{"compound": "C4 Ge2 Pb3 Zr3", "space_group": "No. 25", "method": "PET-OMAD-S (machine-learned potential)", "remark": "without LO-TO splitting", "highest Γ-point phonon frequency [1/cm]": 600}